formula; space group; case; method; remark; result
F dopant at the O site of amorphous Ga-Zn-O with cation ratio Ga:Zn = 1:5; -; avg. of 3 sites, 1 Ga + 2 Zn around the substituted O position; HSE06 hybrid DFT; "a learned potential made the glass; not checked against measurements; some of its traps are shallow in r2SCAN, and may ionise in a larger cell"; transition level (+/-) below E_c -0.65 eV
amorphous 5:1:6 indium-gallium-zinc oxide; -; "O atom (bonded to 1 In, 1 Ga and 2 Zn; 3.45 Å from the defect) at interstitial H (charge +1; as a hydroxyl; nearest metals Zn at 2.6 Å, Ga at 2.7 Å, Zn at 2.8 Å, Zn at 2.8 Å and In at 2.9 Å)"; r2SCAN meta-GGA; "such values missed their lab check; a learned potential made the glass"; "¹⁷O C_Q -2.00 MHz; asymmetry parameter η of the electric field gradient tensor 0.81"
clean Pt(111); -; one impact of a neutral 14.3 eV Xe atom, target at 0 K, bombarded at 45° to the normal, line of incidence 1.69 and 0.41 Å from two Pt atoms in the top surface plane; r2SCAN molecular dynamics; one trajectory, not a mean; "max. Xe depth relative to the highest host atom (positive below, negative above) -1.75 Å; distance of closest approach between the projectile and any Pt atom 2.09 Å; maximum recoil energy of any Pt target atom 2.07 eV"
diamond (carbon); -; chlorine interstitial; r2SCAN meta-GGA; -; "d_min(Cl–C), q = +1 1.50 Å; d_min(Cl–C), q = 0 1.47 Å; d_min(Cl–C), q = -1 1.44 Å"
cubic gallium(III) arsenide; -; iridium interstitial, M_tot = 1 μ_B at q = +2, M_tot = 2 μ_B at q = +1; HISS + one-dimensional multiphonon theory with HSE06 coupling; "the spin is unsure; from an extrapolated curve; such values missed their lab check badly, and real capture can be far faster"; hole capture cross section by direct multiphonon emission at 300 K for the defect in charge state +1 2.4e-15 cm²
second transition state in the aqueous cleavage of the Si-O bond of Si(OH)3-OCH3 (a cluster model of deposited SiO2) by OH⁻; -; "3 further explicit waters, etchant at 1 mol/L, associative path; at this point: Si-O breaks"; B3LYP-D4/C-PCM; -; "Si–O distance to the leaving group 2.402 Å; imaginary-mode frequency ν_i (magnitude) 130 cm⁻¹"
thermal atomic layer deposition of RuSi from sequential pulses of [RuCl2(CO)3]2 and then Si3H8 on the Ru/Si-terminated (110) surface of CsCl-type RuSi; -; doses: 10 Pa for 2 s then 100 Pa for 10 s, with 5 s purges; a mean-field microkinetic model on r2SCAN+rVV10//rev-vdW-DF2 (worse than guessing on published processes); "this model missed its lab check; growth from the precursor alone may be false; the model has no sink for the precursor's carbon, so any that stays limits growth; some by-products' volatility is assumed; self-limited growth, off the film's composition, with solid SiC favoured"; "net growth per cycle (GPC) of Ru at 100 °C 0.16 atoms/nm²; net growth per cycle (GPC) of Si at 100 °C 0.24 atoms/nm²"
MnH(CO)4 → MnH(CO)3 + CO (gas phase); -; -; r2SCAN-D4//ωB97X-D3(BJ); "not checked against measurements; the double hybrid and the other functionals disagree; a ground state's spin is unsure"; D_0 1.91 eV
amorphous Si3N4, surface groups: 4.3 NH2/nm² + 4.3 NH/nm²; -; "reaction Mo(C6H6)2 → Mo(C6H6)* + C6H6 at a full inhibitor layer of acetylacetone (enol) (bound by Hacac + NH2* → C5H7O2* + NH3; 3.4 per nm²), less one molecule per cell,, 1.16 nm² supercell"; r2SCAN+rVV10; "an unconfirmed saddle; one patch of a glass that a learned potential made; the slab has a lower form"; "Bader partial charge on the reacting N atom in the transition-state structure -1.60 e; Bader partial charge on the reacting Mo atom in the transition-state structure 1.30 e"
the reaction C2H5* → CH3* + CH2* on Ir(111); -; -; harmonic transition-state theory on r2SCAN+rVV10//rev-vdW-DF2; the same calculation in rev-vdW-DF2 missed its lab check on barriers; "lg(k_fwd/s⁻¹) at 200 °C -1.3; lg(k_fwd/s⁻¹) at 300 °C 1.2; lg(k_fwd/s⁻¹) at 400 °C 3.0; 300 °C reverse rate constant per site at unit coverages, log10(k/s⁻¹) 0.4"
amorphous SiO2 bearing 4.1 OH groups per square nanometer; -; reacted F2 (split into F (on Si) and FHO (with OH from the slab, with no bond to the surface)), θ = 0.69 nm⁻²; r2SCAN on r2SCAN+rVV10 geometries; "one small patch, and a learned potential made the glass; the surface is metastable, as it has a lower form; other products may be lower"; E_vac(with adsorbate) − E_vac(without adsorbate) 0.56 eV
gaseous AlBr3(PMe3); -; name: tribromo(trimethylphosphine)aluminium; binary-encounter-Bethe (BEB) theory on Hartree-Fock orbitals with an ωB97M-V threshold; not checked against measurements; "peak electron-impact total ionization cross section (TICS) 26.2 Å²; position of the maximum in the electron ionisation cross-section 64 eV"
polar orthorhombic (Pca21) Hf0.5Zr0.5O2 with Te on 3.12% of the cation sites; -; stress-free, one quasi-random Zr16Hf15TeO64 cell, single domain, axis 1 the long one and 3 along the polarization as counted from fluorite; DFT (PBEsol); not checked against measurements; "d33 -1.9 pm/V; d31 -2.7 pm/V; d32 -2.2 pm/V; d15 -3.0 pm/V; d24 8.1 pm/V; effective piezoelectric coefficient d33,f of a clamped film along c -3.52 pm/V"
Al; Fm-3m; in biaxial tension in (110), equal strains in the plane, free along its normal; r2SCAN meta-GGA; -; "interatomic distance of the Al-Al neighbours stretched most by the load at 10% biaxial strain 3.102 Å; interatomic distance of the Al-Al neighbours stretched most by the load at 12% biaxial strain 3.158 Å"
Re (single atom) / free-standing pristine 1L 1H-MoS2; -; adsorption geometry, 81-atom sheet under periodic boundary conditions; r2SCAN+rVV10; -; "HOMO energy referenced to vacuum at the atom-bearing face -5.19 eV; bottom empty electronic level, measured from the vacuum level on the side where the atom sits -4.51 eV"
gaseous Rh(Me-amd)(C2H4); -; name: (N,N'-dimethylacetamidinato)(ethylene)rhodium; ωB97M-V//ωB97X-D3(BJ); not checked against measurements; "vertical ionization potential 6.79 eV; adiabatic IP 6.48 eV; adiabatic electron affinity (AEA) 0.77 eV; E(neutral) − E(anion) at the anion's equilibrium geometry 1.54 eV"
amorphous 2:2:1 indium-gallium-zinc oxide; -; "O atom (bonded to 1 In, 1 Ga and 1 Zn; 3.44 Å from the defect) at interstitial H (charge -1; as H on metal; nearest metals In at 1.8 Å, Ga at 1.9 Å, Zn at 3.3 Å, In at 3.4 Å and In at 3.4 Å)"; r2SCAN meta-GGA; "such values missed their lab check; a learned potential made the glass; usually not the lowest form at this charge; includes a lasting rearrangement of the glass"; "¹⁷O C_Q 5.19 MHz; asymmetry parameter η of the electric field gradient tensor 0.73"
2H-WSe2; P63/mmc; Ge on W's site; r2SCAN+rVV10; -; "net atomic charge of Ge from Bader analysis, defect charge state +1 0.93 e; net atomic charge of Ge from Bader analysis, defect charge state -1 0.78 e; net atomic charge of Ge from Bader analysis, defect charge state -2 0.95 e"
P–Mo pair (neutral atoms, isolated); -; lowest state found, V(r)/(Z_1Z_2e²/4πε_0r); scalar-relativistic r2SCAN; not checked against measurements; "screening function of the repulsive pair potential at 1.8 Å -0.000254; screening function of the repulsive pair potential at 2 Å -0.000639"
gaseous BHBr⁻; -; anion of: bromohydridoboron; ωB97M-V//ωB97X-D3(BJ); -; ground-state 2S + 1 value 1
CHCCHC* → 2 CHC* on Ru(10-11); -; -; optB88-vdW//rev-vdW-DF2; the same calculation in rev-vdW-DF2 missed its lab check; activation barrier relative to the adsorbed reactant 0.94 eV
m-Hf0.5Zr0.5O2 (P21/c); -; in-plane cell vectors of the polar phase's (011) plane scaled by 0% biaxial strain, own orientation of lowest energy, one special quasi-random Hf16Zr16O64 cell; DFT-LDA; not checked against measurements; "shortest pseudocubic lattice parameter 5.057 Å; intermediate axis length of the pseudocubic unit cell 5.198 Å; maximum pseudocubic lattice parameter 5.343 Å"
gaseous CH3CH(CH3)NCCH2; -; -; PBE0-D3(BJ); -; "magnitude of the electric dipole moment, μ 1.41 D; HOMO energy level -6.58 eV; calculated E_LUMO − E_HOMO 6.39 eV; zero-point energy (ZPE) 339.2 kJ mol⁻¹; standard absolute entropy, 298 K 344 J/(mol K)"
Sc-doped wurtzite AlN with Sc on 16.7% of cation sites; -; (0001) film, +1% biaxial strain, one Al40Sc8N48 SQS, single-domain; DFT (PBEsol); not checked against measurements; "elastic modulus C11 319 GPa; elastic modulus C12 134 GPa; elastic modulus C13 122 GPa; elastic modulus C33 233 GPa; elastic modulus C44 107 GPa"
Ti–Hg pair (neutral atoms, isolated); -; unrestricted formalism, lowest electronic state obtained; scalar-relativistic LDA; unlike r2SCAN's; number of excess majority-spin electrons at a distance of 0.6 Å 2
initially bare Si(100), with buckled dimers (p(2×2)), after adsorbing 3.4 H per nm²; -; 1.18 nm² cell; RPBE//r2SCAN+rVV10; r2SCAN+rVV10 missed its lab check on level shifts; surface-modification-induced change in vacuum level relative to the electrostatic potential at the slab center -0.16 eV
180° domain wall on the (11-20) plane in wurtzite Al0.917In0.083N; -; {11-20} inversion domain boundary, 240 sites, one random draw of the alloy disorder; HSE06 on r2SCAN+rVV10 geometries; not checked against measurements; "γ_DW 278 mJ/m²; mean domain-wall motion barrier (rigid planar wall, one step) 311 mJ/m²"
reaction ScCl3* + AlH2* → AlH2Cl* + ScCl2* on the Al/Sc-terminated Al3Sc(111) surface; -; -; optB88-vdW//rev-vdW-DF2; "the same calculation in rev-vdW-DF2 missed its lab check; the saddle is only one stage's, and another may be higher; DFT didn't follow the whole path; the top lies below the separated reactants or products"; transition-state energy relative to the separately adsorbed reactants 0.70 eV
ZnInGaO4 (indium gallium zinc oxide); R3m; nitrogen-on-oxygen substitution, ordered structure, O site coordinated by 3 Ga and 1 Zn, neutral charge state, 1 unpaired electron; PBEsol (partly with r2SCAN force constants) + T-matrix; "not checked against measurements; leaves out scattering by the defect's spin or reorientation; the real, disordered material conducts heat much less well"; phonon-scattering resonance frequency f_res 2.4 THz
Ni2LuSi2; I4/mmm; (001)-oriented single crystal, current in the (001) plane at 90° to [100], completely diffuse boundary scattering at the surfaces; r2SCAN + a Boltzmann size-effect model; "not checked against measurements; its bulk resistivity comes from a calculation that missed its lab check"; "295 K resistivity of a square nanowire, 5 nm × 5 nm cross-section 47.2 μΩ·cm; 295 K resistivity of a square nanowire, 10 nm × 10 nm cross-section 33.6 μΩ·cm; 295 K resistivity of a square nanowire, 20 nm × 20 nm cross-section 26.8 μΩ·cm"
aqueous acid–base equilibrium [GaF3(H2O)3] ⇌ H⁺ + [GaF3(OH)(H2O)2]⁻; -; -; r2SCAN-D4/SMD//B3LYP-D4 with 12 explicit outer waters; "the same calculation in ωB97M-V/SMD missed its lab check; the method's mean absolute error on like measurements is 2.6 log units"; dissociation constant (pKa, 25 °C) 7.9
zircon (ZrSiO4); -; niobium-on-silicon substitution; HSE06 hybrid DFT; this method missed its lab check on levels; "ZPL (h⁺ capture at q = 0) 4.76 eV; E_rel (h⁺ capture at q = 0) 1.13 eV; mean phonon energy ħω for hole capture at q = 0 85 meV; Huang–Rhys factor (lower bound) for hole capture in the 0 charge state 13.3; classical energy barrier for hole capture by multiphonon emission at charge 0 2.90 eV; emission peak energy for radiative hole capture in charge state 0 3.62 eV"